First-principles data

With MACE-MPA-0 (machine-learned potential), we obtain for CaLaIr intermetallic (I4mm) a shear modulus (Hill average) of 15.46 GPa, a Young's modulus (Hill average) of 40.64 GPa, an elastic constant C11 of 76.72 GPa, an elastic constant C12 of 34.11 GPa, an elastic constant C13 of 16.10 GPa and an elastic constant C33 of 53.42 GPa.
Calculations on Sn2Si3C3 (Pm) with PET-OMat-S (machine-learned potential) yield a shear modulus (Hill average) of 46.79 GPa, a Young's modulus (Hill average) of 118.8 GPa, a Poisson's ratio (Hill average) of 0.270, a longitudinal speed of sound in a polycrystal of 5.524 km/s, a transverse speed of sound in a polycrystal of 3.101 km/s and an elastic Debye temperature of 414.2 K.
Calculations on the beryllium zinc sulfide BeZnS2 (Pmn21) with SevenNet-l3i5+D3(BJ) (machine-learned potential) yield a shear modulus (Hill average) of 39.65 GPa, a Young's modulus (Hill average) of 103.0 GPa, a highest zone-centre vibration of the computed cell of 576.4 cm⁻¹, a Poisson's ratio (Hill average) of 0.298, a longitudinal speed of sound in a polycrystal of 6.290 km/s and a transverse speed of sound in a polycrystal of 3.371 km/s.
With PET-MAD-S 1.6 (machine-learned potential), we obtain for WNbGe2Si2 (C2/m) a shear modulus (Hill average) of 147.4 GPa, a Young's modulus (Hill average) of 340.3 GPa, a Poisson's ratio (Hill average) of 0.155, a longitudinal speed of sound in a polycrystal of 6.343 km/s, a transverse speed of sound in a polycrystal of 4.054 km/s and an elastic Debye temperature of 540.7 K.
With PBEsol, we obtain for AuSr2O2Br (R-3m) a shear modulus (Hill average) of 17.73 GPa, a Young's modulus (Hill average) of 47.80 GPa, an elastic constant C11 of 82.97 GPa, an elastic constant C12 of 45.18 GPa and an elastic constant C13 of 33.31 GPa.
With PET-OMAD-S (machine-learned potential), we obtain for MgNbSb (P4/nmm) (remark: doubtful: the cell is unstable against strain in DFT) a shear modulus (Hill average) of 23.23 GPa, a Young's modulus (Hill average) of 63.57 GPa, an elastic constant C11 of 98.91 GPa, an elastic constant C12 of 93.95 GPa, an elastic constant C13 of 44.85 GPa and an elastic constant C33 of 160.3 GPa.
With PET-OMat-S (machine-learned potential), we obtain for Ta2AuMg intermetallic (P4/mmm) a shear modulus (Hill average) of 41.02 GPa, a Young's modulus (Hill average) of 110.8 GPa, an elastic constant C11 of 206.4 GPa, an elastic constant C12 of 69.54 GPa, an elastic constant C13 of 103.8 GPa and an elastic constant C33 of 146.5 GPa.
Calculations on the copper scandium aluminum oxide Cu3Sc2AlO6 (C2/m) with PBEsol yield a shear modulus (Hill average) of 54.98 GPa, a Young's modulus (Hill average) of 147.7 GPa, a highest zone-centre vibration of the computed cell of 711.4 cm⁻¹, an energy of mixing from CuAlO2 and CuScO2 in the R-3m structure of 28.39 meV/atom, a Poisson's ratio (Hill average) of 0.343 and a longitudinal speed of sound in a polycrystal of 6.944 km/s.